First-principles data

Hf₃Fe₂Ni (P4/mmm); hybrid DFT (HSE06); atomic volume: 16 A^3/atom
SrErAu₂Ga₂ (P3̄m1); DFT (r2SCAN); atomic volume: 23 A^3/atom
AuSe₂ (P6₃/mmc); DFT (PBEsol); (ρλ)_c: 8.420 10⁻¹⁶ Ω m²
AlAsS₃Se (P1); DFT (r2SCAN); lowest zone-center optical phonon frequency (negative if imaginary): 72.86 cm^-1; mean clamped-ion dielectric constant: 5.368; long-wavelength refractive index n_∞ averaged over polarisation directions: 2.317
ordered Ge₀.₅Si₀.₅O₂ (C222₁); hybrid DFT (HSE06); theoretical energy band gap: 6.4 eV
IrSnTe (P2₁/c), (001)-plane biaxial strain: -4.5%, cell clamped out of plane; DFT (r2SCAN); lowest zone-center optical phonon frequency (negative if imaginary): 71.68 cm^-1
K2AuH (R-3m); MS1 (remark: doubtful); conduction-band effective mass: 0.48 m_0
Cu₃PSe₄ (P4̄3m); DFT (PBEsol); lowest zone-center optical phonon frequency (negative if imaginary): 57.65 cm^-1; lattice thermal conductivity at 300 K, averaged over x, y and z: 3.912 W/mK; isotopically pure lattice thermal conductivity κ_pure at 300 K, averaged over x, y and z: 3.958 W/mK
ScZr4 (I4/m); DFT (PBEsol); incompressibility: 87 GPa
Ba₄Mg₂CuAuSn₄ (Imm2); SOGGA11; enthalpy of formation: -0.7 eV atom⁻¹
Ti2Ni (I4/mcm), on the lattice of Hf2Ni; DFT (PBEsol); density of states N(E) averaged over approximately E_F ± 0.2 eV: 1.991 states/eV per atom
Mg₂VTaN₄ (P2/m); SevenNet-0 (machine-learned potential); enthalpy of formation: -1.1 eV atom⁻¹